a-InGaZnO (In:Ga:Zn = 1:3:2), Ga atom (bonded to 4 O; 3.96 Å from the defect) at interstitial H (charge -1; as a hydroxyl; nearest metals Ga at 2.3 Å, Zn at 2.6 Å, Ga at 2.7 Å, Zn at 2.9 Å and Zn at 3.3 Å) / r²SCAN (remark: such values missed their lab check; a learned potential made the glass; metals trap two of the electrons, and in HSE06 such forms are almost never as stable as charge +1) / NQCC C_Q for Ga-71 17.4 MHz / electric-field-gradient (EFG) asymmetry η 0.68
a-Ga-Zn-O (cation ratio Ga:Zn = 5:1), Ga atom (bonded to 4 O; 3.66 Å from the defect) at an O vacancy holding one H (charge -1; as H on metal; the missing O was bonded to 2 Ga and 1 Zn; nearest metals Ga at 1.2 Å, Ga at 1.8 Å, Zn at 2.5 Å, Ga at 3.3 Å and Ga at 3.3 Å) / HSE06 on r2SCAN geometries (remark: such values missed their lab check; a learned potential made the glass; metals trap two of the electrons, and in HSE06 such forms are almost never as stable as charge +1) / NQCC C_Q for Ga-71 16.4 MHz
a-InGaZnO (In:Ga:Zn = 2:1:1), Ga atom (bonded to 4 O at 1.79 to 1.90 Å), quenched, defect-free, sample ID 7 / r2SCAN with semicore states (remark: such values missed their lab check; a learned potential made the glass) / NQCC C_Q for Ga-71 -17.5 MHz
InGaZnO4 with an amorphous structure, Ga atom (bonded to 4 O; 2.81 Å from the defect) at an O vacancy holding one H (charge -1; as H on metal; the missing O was bonded to 2 In and 1 Zn; nearest metals In at 2.0 Å, In at 2.1 Å, Zn at 2.4 Å, Ga at 2.8 Å and Ga at 2.9 Å) / LAK on r2SCAN geometries (remark: such values missed their lab check; a learned potential made the glass; metals trap two of the electrons, and in HSE06 such forms are almost never as stable as charge +1) / NQCC C_Q for Ga-71 -19.0 MHz
a-InGaZnO (In:Ga:Zn = 5:1:3), Ga atom (bonded to 4 O; 3.19 Å from the defect) at an O vacancy (charge +2; the missing O was bonded to 1 In, 1 Ga and 2 Zn; nearest metals Zn at 2.0 Å, Zn at 2.3 Å, In at 2.6 Å, Ga at 2.9 Å and Ga at 3.2 Å) / LAK on r2SCAN geometries (remark: such values missed their lab check; a learned potential made the glass; includes a lasting rearrangement of the glass) / NQCC C_Q for Ga-71 10.1 MHz
a-InGaZnO (In:Ga:Zn = 1:1:4), Ga atom (bonded to 4 O at 1.83 to 1.88 Å), quenched, defect-free, sample ID 4 / r²SCAN (remark: such values missed their lab check; a learned potential made the glass) / NQCC C_Q for Ga-71 -15.7 MHz / electric-field-gradient (EFG) asymmetry η 0.39
Ga2O3 with an amorphous structure, Ga atom (bonded to 5 O at 1.90 to 2.11 Å), quenched, defect-free, sample ID 4 / HSE06 on r2SCAN geometries (remark: such values missed their lab check; a learned potential made the glass; the sign means little, as η is near 1) / NQCC C_Q for Ga-71 -20.0 MHz
a-In-Ga-O (cation ratio In:Ga = 1:5), Ga atom (bonded to 4 O; 3.40 Å from the defect) at interstitial H (charge -1; as H on metal; nearest metals Ga at 1.5 Å, Ga at 2.8 Å, Ga at 3.1 Å, Ga at 3.3 Å and In at 3.4 Å) / HSE06 on r2SCAN geometries (remark: such values missed their lab check; a learned potential made the glass; usually not the lowest form at this charge) / NQCC C_Q for Ga-71 -20.6 MHz
a-In-Ga-O (cation ratio In:Ga = 3:1), Ga atom (with a share of the trapped electrons; neighbours O at 1.86, 1.88 and 1.89 Å; nearest metal In at 2.74 Å; 1.31 Å from the defect) at an O vacancy holding one H (charge -1; as H on metal; the missing O was bonded to 3 In and 1 Ga; nearest metals Ga at 1.3 Å, In at 1.7 Å, In at 2.6 Å, In at 2.6 Å and In at 3.7 Å) / LAK on r2SCAN geometries (remark: such values missed their lab check; a learned potential made the glass; metals trap two of the electrons, and in HSE06 such forms are almost never as stable as charge +1) / NQCC C_Q for Ga-71 36.2 MHz / electric-field-gradient (EFG) asymmetry η 0.27
amorphous Ga-Zn oxide (Ga:Zn = 1:5), Ga atom (bonded to 5 O at 1.87 to 2.08 Å), defect-free, quenched sample 1 / r²SCAN (remark: such values missed their lab check; a learned potential made the glass) / NQCC C_Q for Ga-71 8.7 MHz / electric-field-gradient (EFG) asymmetry η 0.13
a-InGaZnO (In:Ga:Zn = 2:3:1), Ga atom (with a share of the trapped electrons; neighbours O at 1.94, 2.01 and 2.05 Å; nearest metal In at 2.68 Å; 1.8 Å from the defect) at an O vacancy holding one H (charge -1; as H on metal; the missing O was bonded to 1 In and 2 Ga; nearest metals Ga at 1.8 Å, Ga at 1.8 Å, In at 2.1 Å, Ga at 3.6 Å and Ga at 3.6 Å) / HSE06 on r2SCAN geometries (remark: such values missed their lab check; a learned potential made the glass; it may ionize in a larger cell; metals trap two of the electrons, and in HSE06 such forms are almost never as stable as charge +1) / NQCC C_Q for Ga-71 -29.4 MHz / electric-field-gradient (EFG) asymmetry η 0.47
a-InGaZnO (In:Ga:Zn = 1:1:2), Ga atom (bonded to 4 O at 1.80 to 1.92 Å) (the lower in coupling of 2 such), quenched, defect-free, sample ID 2 / LAK on r2SCAN geometries (remark: such values missed their lab check; a learned potential made the glass) / NQCC C_Q for Ga-71 23.0 MHz